{"compound": "SiC (silicon carbide)", "space_group": "F-43m, cubic", "system": "V_Si-mediated Ga_Si diffusion, 3C, 2- charge state, unpaired electrons: 3", "method": "r2SCAN", "remark": "The lowest form has the vacancy as far from the guest as the definition allows, so they may repel, and be kept together only by the definition; If the spin changes on the way, to 1 unpaired electrons, the barrier in r2SCAN could be as low as 3.69 eV; If the spin changes on the way, to 1 unpaired electrons, the barrier in HSE06 could be as low as 3.60 eV", "migration energy (Em) for three-dimensional transport [eV]": 3.84, "highest saddle-point energy for solute jumps [eV]": 3.09}
{"compound": "BeS", "space_group": "P63mc", "system": "(11-20) surface, ending in BeS over BeS, from the bulk band edges", "method": "HSE06", "E_vac − E_CBM [eV]": 2.88}